Q: What does GW (G0W0@PBE) give for GaP?
A: The calculated band gap is 2.07 eV.
In experiments on it, the band gap is 2.25 eV (zincblende, indirect).